Calculated properties

We ran DFT-PBEsol on rhombohedral germanium telluride (+2% biaxial strain in the (0001) plane) and found that its bulk modulus B_0 is 40 GPa. When unstrained GeTe (R3m) is measured, the bulk modulus is 49.9 GPa. When BaSrF4 (P4/mmm, tetragonal) is calculated with PBE0@PBE, the computed electronic band gap is 9.47 eV.